Simulation summary

MACE-MPA-0 (machine-learned potential) run on CaIn2Si2 (P4mm) finished: enthalpy of formation = 0.10 eV/atom
DFT (LDA) run on Ti₂CN (P4/mmm) finished: density of states N(E) averaged over approximately E_F ± 0.2 eV = 0.303 states/eV per atom, mean Fermi speed = 6.149 10⁵ m/s
DFT-PBEsol run on ordered Ta₀.₅Nb₀.₅ (Pm3̄m), fixed TaW cell finished: compression modulus = 245 GPa
GFN1-xTB (tight binding) run on W₃HfS₈ (P6̄m2) finished: minimum optical phonon frequency ω_min at the Γ point (imaginary modes negative) = 15.18 cm⁻¹